BEEF-vdW predicts that AcSCl (F-43m) (+1% biaxial strain in the (111) plane) has a calculated direct gap E$_{g}$,dir of 3.859 eV.
r2SCAN meta-GGA gives Ti$_{4}$PAsBiSb (#10) ((001) in-plane biaxial strain of +3%, no out-of-plane cell relaxation) (remark: without LO-TO splitting) a highest Γ-point phonon frequency of 407 cm^-1.
r2SCAN meta-GGA gives BaCa2S3 (Immm) an enthalpy of formation of -2.32 eV per atom.
r2SCAN meta-GGA predicts that ScCuSe2 (P-3m1) has an average electron effective mass of 0.41 mₑ.
PET-MAD-S 1.6 (machine-learned potential) predicts that KNa$_{2}$Au$_{3}$P$_{2}$ (#166) has a Hill shear modulus of 9.94 GPa, an E$_{Hill}$ of 27.07 GPa, a stiffness matrix element C11 of 39.41 GPa, a stiffness matrix element C12 of 27.74 GPa, a stiffness matrix element C13 of 24.45 GPa and a stiffness matrix element C33 of 66.29 GPa.
r2SCAN meta-GGA gives YPd$_{2}$As$_{2}$ (#164) (cell parameters taken from YCu$_{2}$As$_{2}$) a ρ × λ parallel to the c axis of 12.56 10⁻¹⁶ Ω m².
r2SCAN meta-GGA predicts that cubic TiC (+0.5% [110] uniaxial strain) has a DOS near E$_{F}$ (about ±0.2 eV) of 0.128 states/eV per atom, an elastic strain energy of 0.335 meV per atom and a longitudinal stress in uniaxial tension (+) or compression (−) of 2.190 GPa.
HISS predicts that GaRh3 (I4/mmm) has an average volume per atom of 13.5 Å³/atom.